Compound & Symmetry & Functional & Formation energy from the elements [eV/atom] \\
\hline
Hf$_5$S$_3$Se$_5$Te$_2$ & P3m1 & rVV10 & -1.29 \\
Mo$_2$Si & I4/mmm & RPA@r2SCAN & -0.14 \\